Calculated properties

Formula; System; Functional; Remark; Result
bare (110) face of tungsten; reaction Mo(NtBu)2(NMe2)2 → Mo(NtBu)(NMe2)2* + NtBu* (Mo(NtBu)2(NMe2)2 = bis(tert-butylimido)bis(dimethylamido)molybdenum), 1.48 nm² supercell; r²SCAN+rVV10; "not checked against measurements; other bonds change too"; adsorbed-product state energy with respect to the isolated reactants -6.84 eV
antipolar Pbca phase of Hf0.5Zr0.5O2 with 6.25% Te substitution on the cation sublattice; stress-free, Hf15Zr15Te2O64 SQS supercell, one configuration; HSE06 on r²SCAN+rVV10 geometries; not checked against measurements; energy difference from the polar Pca2_1 phase, E − E(Pca2_1) 0.6 meV per formula unit